DFT results

hydroxylated (101) face of α-cristobalite SiO₂ with 4.9 OH nm⁻² present as single silanols, band of the Si-O stretch of OH bonded to Si (mixed with the motion of the slab's own bonds; bend of OH bonded to Si; the higher in wavenumber of 2 such; 3 modes per cell) at the reacting site before the step O-SiMe3* + [AlMe2(OiPr)]2 → O-Al2Me3(OiPr)2* + SiMe4 (earlier: SiMe3(NMe2) binds at O-H and loses NMe2 as HNMe2), 1.6 nm² per periodic cell | rev-vdW-DF2 (remark: not checked against measurements) | integrated IR absorption intensity per cell, polarised along the surface normal 11 km/mol